BaNi2Ge (space group R-3m, rhombohedral) | TASK | DOS near EF (about ±0.2 eV): 0.636 states/eV per atom | mean magnitude of the group velocity on the Fermi surface: 4.643 10⁵ m/s
ordered Mg0.5Zn0.5O (space group C222, orthorhombic), In replacing Zn (site 2 of 2), 1 in 12 | r2SCAN+D3(BJ)-ATM | substitution energy E_sub: 1.34 eV
ordered CaMg1.5Zn0.5 (space group R-3m, rhombohedral), Sn replacing Zn, 1 in 4 | HSE06 | DOS near EF (about ±0.4 eV): 0.502 states/eV per atom
LaHS2 (space group P21/m), (010) surface, 13.2 Å film | BLYP (remark: doubtful: it includes the strain energy of another functional's geometry) | specific surface energy: 0.34 J m-2
MoSeTe (space group Pnnm) | HSE06+D3 | lattice constant a: 5.818 Å | lattice constant b: 13.77 Å | unit-cell parameter c: 3.372 Å | D_calc: 7.439 g/cm³ | average nearest-neighbor distance ⟨dNN⟩: 2.569 Å | avg. interlayer spacing: 6.884 Å
CaIrInGa2Al (space group Pmma, orthorhombic), (001) surface, 14.2 Å film | optB88-vdW | DOS near EF (about ±0.2 eV): 0.411 states/eV per atom
Cs2AgAuCl4F2 (space group Fmmm, orthorhombic) | AM05 | electron effective mass m*: 0.93 mₑ
Pt2Sn3 (space group P63/mmc, hexagonal), Ge replacing Pt, 6.25% Ge | HSE12s | DOS near EF (about ±0.4 eV): 0.264 states/eV per atom
SrCaIr2Si2 (space group P4mm, tetragonal), neutral Ir vacancy defect, 24-atom cell, from the pure elements | optB88-vdW (remark: doubtful: it includes the strain energy of another functional's geometry) | E_f: 2.18 eV
YCu7O12 (space group Im-3, cubic), neutral O vacancy defect, 40-atom cell | LDA | DOS near EF (about ±0.4 eV): 0.448 states/eV per atom
akimotoite (MgSiO3), Rh replacing Mg, 1 in 14 | PBEsol | net spin magnetic moment per cell: 1 Bohr magnetons
MgSc2Au (space group P4/mmm, tetragonal) | r²SCAN | DOS near EF (about ±0.4 eV): 0.595 states/eV per atom
MgCd2Hg2S5 (space group Imm2, orthorhombic), (100) surface, 4.1 Å film | PBEsol | computed energy band gap: 1.62 eV
W2Mo3S6Se4 (space group Cm, monoclinic) | HSE06+D3(BJ) (remark: doubtful) | electron effective mass m*: 0.65 mₑ
MgSn4Se5 (space group C2/m, monoclinic), Ga replacing Sn (site 2 of 2), 1 in 12 | HSE06 | DOS near EF (about ±0.4 eV): 0.174 states/eV per atom
Ag2CdGeSe3Te (space group Cm, monoclinic) | PBEsol (remark: without LO-TO splitting) | highest-frequency Γ mode without LO–TO splitting: 254 cm⁻¹